Crystal  Space group  Case  Method  Remark  Energy of formation [eV]
GeSiCSn  R3m  neutral Ge interstitial, 28-atom cell, from the pure elements  TPSS  doubtful: it includes the strain energy of another functional's geometry  4.09
ordered Mg0.5Zn0.5O  C2/m  neutral missing Mg atom (site 2 of 2), supercell size: 32 atoms, reference: pure elements  MACE-MPA-0 (machine-learned potential)  -  6.61
AlGaS3  P-1  neutral S antisite on the Al site, supercell size: 30 atoms, reference: pure elements  MACE-MPA-0 (machine-learned potential)  -  4.66
BiVO4 (BVO)  Pbcn  neutral Bi antisite on the vanadium site, supercell size: 48 atoms, reference: pure elements  PBE  -  6.93
rocksalt zirconium mononitride  Fm-3m  neutral missing N atom, N-rich limit, 32-atom supercell  PBE  -  3.14
ordered Hf0.75Zr0.25S1.25Se0.75  Pm  neutral missing S atom (site 4 of 5), supercell size: 36 atoms, reference: pure elements  PET-OMat-S+D3(BJ) (machine-learned potential)  -  3.32
GaAs (gallium(III) arsenide)  -  neutral Li interstitial defect, Ga-rich limit, 32-atom supercell  PBEsol  doubtful  0.25
CaTiSiO5 (calcium titanium silicate)  C2/c  neutral missing Ca atom, supercell size: 32 atoms, reference: pure elements  PBEsol  -  10.10
2H-MoS2  P63/mmc  neutral S interstitial, 24-atom cell, S-rich  PET-OMat-S+D3(BJ) (machine-learned potential)  -  2.43
YNbO4  P2/c  neutral Li interstitial, 24-atom cell, from the pure elements  WC  doubtful: it includes the strain energy of another functional's geometry  0.68
NbTaC  P2/m  neutral missing Ta atom, supercell size: 24 atoms, reference: pure elements  PBE  doubtful: it includes the strain energy of another functional's geometry  4.94
ordered YTa0.5Nb0.5O4  C2  neutral Ta antisite on the Nb site, supercell size: 48 atoms, reference: pure elements  r2SCAN  -  -0.56
Co2CeSi2  I4/mmm  neutral missing Ce atom, supercell size: 25 atoms, reference: pure elements  PBEsol  -  4.31
Ag3Li  P63/mmc  neutral Li self-interstitial, +3% biaxial (0001) strain, 24-atom supercell, Ag-rich conditions  PET-OMat-S (machine-learned potential)  -  1.62
Ti3MoAl8  Imm2  neutral Al vacancy (site 6 of 8), 24-atom cell, from the pure elements  PBEsol  -  1.83
ordered MgSn0.5Si0.5N2  I-4  neutral Si antisite on the Mg site (site 2 of 2), supercell size: 40 atoms, reference: pure elements  PBEsol  -  2.23